First-principles data

Calculations on diffusion of the interstitial O along the Σ3 (111)[1-10] symmetric tilt grain boundary in CsCl-type RhAl with RPBE (remark: not checked against measurements) yield a segregation energy of the defect from the RhAl lattice interior (negative = trapped at the boundary) of -1.14 eV.